Computed values

formula	space group	system	method	remark	result
Pb₂ZrTiO₆	Cm, No. 8	-	optB88-vdW	-	volume 14 Å³/atom
Ta₂P₃	P6̄m2, No. 187	-	optPBE-vdW	-	formation energy -0.6 eV/atom
Pt₃Ga	Pm3̄m, No. 221	same cell size and shape as Pt₃Sn	HISS	-	density of states within about 0.2 eV of the Fermi level 0.586 states/eV per atom; mean Fermi velocity 3.993 10⁵ m/s
ZnMoO₄	I4₁/a, No. 88	-	AM05	-	electron effective mass 1.01 m_e
Co2CuSi2	P4/mbm	-	MACE-MPA-0 (machine-learned potential)	-	lowest optical phonon at the zone centre (negative if imaginary) 48.38 cm⁻¹
Hf₃TeSe₅	P31m, No. 157	-	rVV10	-	hole mass (harmonic mean over directions) 0.239 m_e; shear modulus (Hill average) 21.68 GPa; Young's modulus (Hill average) 53.38 GPa; elastic constant C11 103.3 GPa; elastic constant C12 21.83 GPa
ZnC4H4Se4	C2	-	GGA-PBEsol	without LO-TO splitting	highest zone-center phonon 2941 cm-1
V₂MoO₈	Cmm2, No. 35	uniaxially strained by -2.25% along [010], zero transverse strain	r2SCAN meta-GGA	without LO-TO splitting	highest zone-center phonon 1017 cm-1
Ba₃CaSe₄	Cmmm, No. 65	-	HSE06 hybrid DFT	-	calculated band gap 2.8 eV
NbAu₂Ag	P4/mmm, No. 123	-	mBEEF	-	density of states within about 0.2 eV of the Fermi level 0.599 states/eV per atom; mean Fermi velocity 5.579 10⁵ m/s
AgMnInTe₃	P1, No. 1	(100) biaxial strain, ε∥ = +3%, ε⊥ = 0	GGA-PBEsol	-	highest zone-centre vibration of the computed cell 183.4 cm⁻¹; largest spin moment on one atom 4.239 μB; energy relative to the unstrained cell 15.77 meV/atom; mean in-plane stress, positive in tension 2.506 GPa
K2PdSe2	Immm	-	optB86b-vdW	-	calculated smallest direct gap 1.262 eV